DFT results

1. Sr2Ir4InGe3 (C222): LDA mean density of states in a window of roughly ±0.4 eV centred on E_F 0.450 states/eV per atom
2. La2AuCu2 (P4/mbm), Co_Cu, site fraction 1/12: PBEsol substitution energy E_sub 0.00 eV
3. RuIr2Co (P4/mmm): HSE06 (remark: doubtful: it includes the strain energy of another functional's geometry) ΔE_f -0.03 eV/atom
4. CaCuBN (P4/nmm), Pb_Ca, site fraction 1/8: r2SCAN substitution energy E_sub 4.57 eV
5. Pb4CdTe5 (C2/m), (100) surface, 11.6 Å film: vdW-DF EA 3.87 eV
6. MgIrP (P2_1/c), (010)-oriented surface, 5.2 Å thick film: PBEsol work function 4.51 eV
7. FePd2Ni5 (I4/mmm), (100)-oriented surface, 5.5 Å thick film: HSE06 calculated energy band gap 0.00 eV
8. 1T-HfTe2, Zn_Hf, site fraction 1/9: r2SCAN mean density of states in a window of roughly ±0.4 eV centred on E_F 0.285 states/eV per atom
9. fluorite-type PtSn2: r2SCAN+SOC mean density of states in a window of roughly ±0.4 eV centred on E_F 0.320 states/eV per atom
10. Ti2ZnN (P6_3/mmc), Au_Ti, Au doping level: 25%: PBEsol mean density of states in a window of roughly ±0.4 eV centred on E_F 0.385 states/eV per atom
11. Nb2WMo6 (C2/m), (100) surface, 12.1 Å film: r2SCAN average nearest-neighbor distance 2.637 Å, height difference between the highest and lowest nuclei in the film 11.08 Å, minimum nearest-neighbour distance 2.502 Å
12. HfTi3C2N2 (Pmmm), O_N (next to 2 Hf and 4 Ti), O doping level: 25%: PBEsol mean density of states in a window of roughly ±0.4 eV centred on E_F 0.284 states/eV per atom
13. Pd2Zn5, thin (100)-oriented layer, approx. thickness 13 Å, Mg instead of the outermost Zn: r2SCAN calculated energy band gap 0.00 eV
14. Zr8Sn (I4/mmm), (110)-oriented surface, 13.6 Å thick film: PBEsol work function 4.09 eV
15. Rh2ZnIn5 (P42/m): PET-OMAD-S (machine-learned potential) (remark: without LO-TO splitting) ω_max(Γ) 250 1/cm
16. Ba3Sc2Bi4 (C2/m), neutral Vac_Ba (3-fold site), supercell size: 27 atoms, reference: pure elements: r2SCAN (remark: doubtful) defect formation energy 4.04 eV
17. MoMn2Al (P4/mmm): PBEsol net spin moment 0.17 μ_B/atom
18. Pb2Sn2Se3Te (Pmmm), neutral Te_Sn, 32 atoms per supercell: r2SCAN mean outward NN displacement Δr around the defect 0.165 Å, maximum host-atom displacement 0.335 Å
19. CsTlF2 (C2/m), (001)-oriented surface, 5.4 Å thick film: PBEsol ionization energy 5.41 eV
20. HgZn5S4Se2 (P1), Cd substituting for Zn (site 1 of 5), 1 in 10: r2SCAN (remark: doubtful: it includes the strain energy of another functional's geometry) substitution energy E_sub 0.41 eV
21. BaSrMgGa2As4 (Cm): WC (remark: doubtful: it includes the strain energy of another functional's geometry) energy relative to the composition-weighted average of Sr2MgGa2As4 and Ba2MgGa2As4 in their C2/m forms 3.725 meV per atom
22. TaNbWRu (F-43m), (110) surface, 9.0 Å film: PBEsol specific surface energy 3.01 J/m2
23. ZrVAg (P4/nmm): PET-OMat-S (machine-learned potential) ΔE_f -0.01 eV/atom
24. ZrNb3C4 (R-3m), Si substituting for C (next to 3 Nb and 3 Zr), 1 in 16: r2SCAN unit-cell parameter a 3.236 Å, lattice parameter c 31.77 Å, average of the 6 shortest interatomic distances from the doping site 2.451 Å, ΔV/V (per-atom volumes) 3.018 %